First-principles data

DFT-HSE06 gives SrSiO3 (Pm-3m) a calculated largest energy gap near the Fermi level of 4.695 eV and a calculated HOMO-LUMO gap of 4.695 eV.
CAM-B3LYP gives vanadium substituting for Sr in SrWO₄ (strontium tungsten oxide) (No. 15) (1 in 4) (remark: doubtful) a calculated largest energy gap near the Fermi level of 6.351 eV.
GFN1-xTB (tight binding) predicts that GeSi5 (P-6m2) has a calculated largest energy gap near the Fermi level of 0.334 eV and a calculated HOMO-LUMO gap of 0.334 eV.
SG4 gives Te substituting for Si (TeSi) (6-fold site) in benitoite-type BaSi₄O₉ (1 in 8) a calculated largest energy gap near the Fermi level of 3.934 eV and a calculated HOMO-LUMO gap of 3.934 eV.
HISS gives a neutral vacant Fe site (VFe) in SnFeLaSrO₆ (No. 7) (40-atom cell) (remark: not the ground state) a calculated largest energy gap near the Fermi level of 1.507 eV, a calculated HOMO-LUMO gap of 1.507 eV, a net spin magnetic moment per cell of 12 μ_B and a highest spin magnetic moment among all atomic sites of 3.611 μ_B.
DFT-r2SCAN predicts that Si substituting for Sn (SiSn) in SrSnO₃ (strontium tin oxide) (No. 63) (1 in 6) has a calculated largest energy gap near the Fermi level of 2.827 eV and a calculated HOMO-LUMO gap of 2.827 eV. In experiments on undoped SrSnO3 (Pnma), the band gap is 4.0 eV (approximate value).
DFT-HSE06 predicts that Na substituting for Mg (Na_Mg) in VMgO₃ (No. 63) (1 in 6) (remark: doubtful: the result may owe much to the strain of another method's geometry) has a calculated largest energy gap near the Fermi level of 1.193 eV and a calculated HOMO-LUMO gap of 1.135 eV.
DFT-PBEsol predicts that Ti substituting for Ga (TiGa) in AlGa₂ScN₄ (No. 65) (1 in 8) (remark: doubtful: the moment doesn't fit the electron count, so bands are partly filled on this k-mesh) has a calculated largest energy gap near the Fermi level of 1.071 eV and a calculated HOMO-LUMO gap of 0.000 eV.
HISS predicts that a neutral P-on-Cu antisite defect (PCu) in Cu₂UP₂O₁₀ (No. 12) (30-atom cell) (remark: doubtful) has a calculated largest energy gap near the Fermi level of 0.934 eV.
DFT-PBEsol gives Au substituting for Mg (AuMg) (site 2 of 2) in Cd₄Mg₂SeTe₅ (No. 25) (1 in 4) a calculated largest energy gap near the Fermi level of 0.625 eV and a calculated HOMO-LUMO gap of 0.000 eV.
r²SCAN+rVV10 predicts that Ta substituting for Zn (TaZn) in zincblende zinc telluride (1 in 16) has a calculated largest energy gap near the Fermi level of 1.002 eV and a calculated HOMO-LUMO gap of 0.000 eV. When undoped ZnTe (cubic, F-43m) is measured, the band gap is 2.26 eV (300 K).
DD-r²SCANH gives Sb substituting for Nb in Li2NbO3 (C2/m) (1 in 6) (remark: doubtful) a calculated largest energy gap near the Fermi level of 2.462 eV.